DFT results

When V2AlC MAX phase in P63/mmc is calculated with vdW-DF3-opt1, the density of states within about 0.2 eV of the Fermi level is 0.567 states/eV per atom. When ordered Pb2Cu2Te0.5S0.5Se2 in P-1 ((100) biaxial strain, ε_∥ = +2.4%, ε_⊥ = 0) is calculated with HSE06, the calculated band gap is 0.67 eV. When GdKSe2 in R-3m (on the lattice of GdTlSe2) is calculated with MACE-MPA-0 (machine-learned potential), the elastic constant C44 is 18.10 GPa, the Poisson's ratio (Hill average) is 0.234, the longitudinal speed of sound in a polycrystal is 3.555 km/s, the transverse speed of sound in a polycrystal is 2.094 km/s and the elastic Debye temperature is 221.7 K. We ran PBE0-1/3 on Se2TeZn3 in I-4m2 (+3% [100] uniaxial strain) and found that its calculated smallest direct gap is 3.096 eV and its median energy of the optical transitions is 7.152 eV. When Gd3SbO7 in Cmcm is calculated with PBEsol, the calculated band gap is 2.49 eV. When Ru3Ni in Pmm2 (+0.75% biaxial strain in the (001) plane) is calculated with rev-vdW-DF2, the volume is 13.1 Å³/atom. We ran vdW-DF3-opt2 on HfPtCuIn in F-43m and found that its formation energy is -0.56 eV/atom. When Ca2LaNbO6 in C2/m (same cell size and shape as Sr2LaNbO6) is calculated with HSE06, the calculated smallest direct gap is 4.647 eV. When Mg6SeTe5 in C2/m is calculated with SevenNet-l3i5 (machine-learned potential), the volume is 25.7 Å³/atom. When Cd3PrBi2 in P-3m1 is calculated with PBEsol, the density is 9.515 g/cm³, the mean distance to the nearest neighbour is 3.115 Å, the lattice constant a is 5.213 Å, the lattice constant c is 6.644 Å and the mean distance from the Cd site to its first shell of neighbours is 3.286 Å. We ran LDA on Ni3Sn in P6_3/mmc and found that its density of states within about 0.2 eV of the Fermi level is 0.551 states/eV per atom. When Li2ThAs2 in P-3m1 is calculated with HSE06, the volume is 22.1 Å³/atom. When Cu3O6Sc in Cmmm (-0.5% [010] uniaxial strain) is calculated with r2SCAN, the lattice constant a is 6.731 Å, the lattice constant b is 9.530 Å, the lattice constant c is 3.177 Å, the density is 5.405 g/cm³, the mean distance to the nearest neighbour is 1.893 Å and the shortest distance from Cu to its first shell of neighbours is 1.815 Å. When Fe7Ni in Pmmm (biaxial ε_∥ = -2.25%, (001) plane) is calculated with HSE06, the magnetic moment is 2.65 μB/atom. When Cs2F6FeRb in I4/m (antiferromagnetic order between adjacent (101) planes) is calculated with r2SCAN, the largest spin moment on one atom is 4.264 μB. We ran PET-OMat-S (machine-learned potential) on O6ScTi2V in R3 (R3-ordered, unlike-pair fraction 62%) and found that its volume is 11.1 Å³/atom. When BrClIY in P-1 (-0.5% [010] uniaxial strain) is calculated with HSE06+D3(BJ), the calculated smallest direct gap is 3.543 eV. When 3R-CCuNS is calculated with WC, the hole mass (harmonic mean over directions) is 0.769 m_e. When InNiPd3Sc in R3m is calculated with PBEsol, the calculated band gap is 0.00 eV. When MnPt2Ni5 in Cmmm is calculated with LDA (remark: doubtful: it includes the strain energy of another functional's geometry), the formation energy is -0.05 eV/atom. When B2CoFe2 in Immm (at a pressure of 15 GPa) is calculated with PBEsol, the magnetic moment is 0.69 μB/atom. When Al3B2As5 in Imm2 is calculated with PET-OMAD-S (machine-learned potential), the elastic Debye temperature is 432.3 K. When C2Hf3ScTe2 in P-6m2 is calculated with MS2 (remark: doubtful: it includes the strain energy of another functional's geometry), the energy relative to the P3m1 order is -0.711 meV/atom. When AuCoRu2 in P4/mmm is calculated with PET-OMat-S (machine-learned potential), the lowest optical phonon at the zone centre (negative if imaginary) is 90.13 cm⁻¹.